First-principles data

At the r2SCAN meta-GGA level, an O atom (bonded to 2 In and 2 Zn at 1.92 to 2.17 Å) in amorphous InGaZnO4 (defect-free, melt-quenched sample 4) (remark: such values missed their lab check; a learned potential made the glass) shows a quadrupole coupling C_Q of ¹⁷O of 0.84 MHz and a field-gradient asymmetry η of 0.63.